Compound & Symmetry & System & Functional & Remark & Result \\
\hline
zincblende gallium arsenide & F$\bar{4}$3m, no. 216 & pair made of a Ga-on-As antisite defect and Li at an interstitial site (Ga$_\text{As}$–Li$_\text{i}$), charge -1 & r2SCAN & such values missed their lab check, which had only other elements; one k-point can split like atoms by about 0.3 eV & initial-state Ga 2p binding-energy shift from the perfect crystal (one atom 1.2 Å from the defect's centre) -2.17 eV; initial-state Ga 2p binding-energy shift from the perfect crystal (mean over 3 atoms 2.3 Å from the defect's centre) -0.84 eV; initial-state Ga 2p binding-energy shift from the perfect crystal (one atom 3.6 Å from the defect's centre) -0.93 eV; initial-state Ga 2p binding-energy shift from the perfect crystal (mean over 3 atoms 3.8 Å from the defect's centre) -0.09 eV \\
bare α-Al2O3(0001) & - & C atom (bonded to 3 H and C; one of 4 alike) of intact adsorbed SiH2(NEt2)2, coverage 0.73 per nm² & r²SCAN ΔSCF on r²SCAN+rVV10 geometries & not checked against measurements; partly dissociated, with a bond stretched by over 18% & initial-state part of the C 1s shift (relative to C bonded to 3 H and C in gaseous SiH2(NEt2)2) 0.27 eV \\
one C atom + pristine monolayer graphene (free-standing) & - & - & rev-vdW-DF2 on r²SCAN+rVV10 geometries & r2SCAN+rVV10 missed the one such barrier measured; bonds of the sheet break open; changing places with one of the sheet's atoms may be far easier; changing places with one of the sheet's atoms is probably far easier; partly strain, at r2SCAN+rVV10's lattice constant & energy relative to the free atom (at the transition state for passing through) 1.25 eV \\
amorphous indium-gallium oxide (1:5 In:Ga) & - & O atom (neighbours Ga at 1.81 Å (which has 4 O), Ga at 1.88 Å (5 O), In at 2.16 Å (5 O); 2.51 Å from the defect) at an O vacancy holding one H (charge -1; as H on metal; the missing O was bonded to 1 In and 2 Ga; nearest metals Ga at 1.3 Å, Ga at 2.0 Å, In at 2.2 Å, Ga at 3.5 Å and Ga at 3.6 Å) & r2SCAN & not checked against measurements; a learned potential made the glass; metals trap two of the electrons, and in HSE06 such forms are almost never as stable as charge +1; without the cell's charged background, about 0.2 eV higher per unit of positive charge; with the core hole its sign may differ & initial-state O 1s binding-energy shift (relative to its element's mean in the defect-free film) -0.46 eV; initial-state O 1s binding-energy shift (relative to the same atom without the defect) -0.57 eV \\
V2AlC & P63/mmc & W on V's site & optB86b-vdW on r²SCAN geometries & not checked against measurements & solution energy (against bulk W and bulk V) 0.79 eV \\
silicon vacancy (V_Si) in the vicinity of the Si(001)-HfSiO$_4$ interface & - & 1.8 Å into the Si from interface 1, the upper (001) face of Si against HfSiO4, at a site bonded to 4 Si & r2SCAN & one site in one model; one charge is only metastable; a nearby site is lower; a lower state of another sort isn't counted; the defect moves or rebonds away from this site; the same calculation in HSE06 missed its lab check & transition level above valence band of Si (+2/+1) -0.19 eV \\
gaseous GeH(OH)2 & - & name: hydridodihydroxogermanium & G0W0@ωB97X-D3(BJ)//ωB97X-D3(BJ) & not checked against measurements & binding energy of occupied level 13 (counted from the highest, with levels of like energy grouped) 30.8 eV; binding energy of occupied level 14 (counted from the highest, with levels of like energy grouped) 31.3 eV \\
ZrSi2 & Cmcm & Cl trapped at a vacancy of Zr, Cl next to 3 Zr and 7 Si, host Si displaced off the lattice sites, including the vacancy's formation, Cl taken from Cl2 gas, removed Zr referred to the pure element & PBEsol on rescaled r²SCAN geometries & not checked against measurements & solution energy (without zero-point energy) 5.26 eV; solution energy (with zero-point energy from r2SCAN) 5.28 eV \\
W(110) (clean surface) & - & surface W atom (bonded to 10 W, and to B of the adsorbate; level with the adsorbate-free surface's top heavy atom) beside the adsorbed product of the step BCl3 → BCl2* + Cl*, coverage 0.88 per nm² & r²SCAN ΔSCF on r²SCAN+rVV10 geometries & its lab check passed, but had no case like this; the product may have lower forms & core-level W 4f7/2 binding energy (from the Fermi level, calibrated to one measured line) 30.94 eV; core-level W 4f7/2 binding-energy shift (relative to the substrate's own line) -0.45 eV; initial-state part of the W 4f7/2 shift (relative to the substrate's own line) -0.35 eV; final-state (screening) part of the W 4f7/2 shift (relative to the substrate's own line) -0.10 eV \\
hexagonal La2O3 & P-3m1 & Y on La's site next to interstitial H, charge -1, Cs symmetry, local vibrational mode: the 3rd highest of 4 & r2SCAN & - & share of the mode's kinetic energy (on the defect's H) 0.82; share of the mode's kinetic energy (on an O 2.56 Å from the defect's H, the higher in share of 2 such) 0.03; share of the mode's kinetic energy (on an O 2.56 Å from the defect's H, the lower in share of 2 such) 0.03; share of the mode's kinetic energy (on an O 2.61 Å from the defect's H) 0.02; share of the mode's kinetic energy (on an O 2.58 Å from the defect's H) 0.02; angle of the motion from the c axis (for the defect's H) 2 degrees \\
reaction Ru(cymene)(chd)* → Ru(cyclo[CH2CHCHCHCHCH])(cymene)* + H* on Ru(10-11) & - & chd: 1,3-cyclohexadiene, cymene: p-cymene & harmonic transition-state theory on rev-vdW-DF2 & this method missed its lab check on barriers; an adsorbate's ring lies on the surface, and has nearly left its metal; a lower path, on which other bonds change too, may exist & log10 of the backward rate constant in s⁻¹ (300 °C, per site at unit coverages) -24.3 \\
reaction Al(Me-amd)(C2H5)2* → Al(Me-amd)(C2H5)* + C2H5* on Al-terminated Ni2Al3(10-11) & - & Me-amd: N,N'-dimethylacetamidinate & r²SCAN+rVV10//rev-vdW-DF2 & this method puts whole depositions too far uphill & reaction energy (each species adsorbed separately) -0.83 eV \\
oxygen vacancy near the a-La$_2$O$_3$/a-SiO$_2$ interface & - & 4.0 Å into the amorphous La2O3 from interface 2, at a site bonded to 4 La & HISS & one site in one model; not converged with the cell's size; the same calculation in HSE06 missed its lab check & effective correlation energy U (charge 0) 0.52 eV; effective correlation energy U (charge -1) 0.20 eV \\
substitutional Ge on an Hf site near the amorphous HfO$_2$/amorphous InGaZn$_4$O$_7$ interface & - & 1.1 Å into the amorphous HfO2 from interface 1, at a site bonded to 5 O & HSE06 & one site in one model; shallow levels aren't counted; includes a wider rearrangement of the stack & stable charge with the Fermi level at the VBM of amorphous InGaZn4O7 2 e; stable charge with the Fermi level at the CBM of amorphous InGaZn4O7 0.00 e \\
a-MgAl$_2$O$_4$ & - & one N2 molecule & PBE0-D3(BJ) on r²SCAN+rVV10 geometries & not checked against measurements; a learned potential made the glass; in some cells a lower path may be missing, or what the saddle joins is unconfirmed, or the top is approximate, as no saddle converged, or the gas is partly an ion, which semilocal DFT favours & barrier to permeation (highest point of the easiest path through the glass, relative to the free gas, median over 5 cells) 3.92 eV \\
HfO2 & Pca21 & C on O's site next to a vacancy of O, charge +2, at a 3-fold site of O, C1 symmetry & PBEsol at r²SCAN's lattice & - & bond length C-O (at the defect) 1.489 Å \\